First-principles data

r²SCAN gives Be₃Cd₄Si₃O₁₂S (space group P4̄3n) a splitting of the top two valence bands of 0.00 eV.

r²SCAN gives WRh₂Ba₃O₉ (space group P6₃/mmc) a splitting of the top two valence bands of 0.00 eV.